First-principles data

Task: estimate the HSE result for tetragonal BaWO₄.
Answer: theoretical energy gap 6.34 eV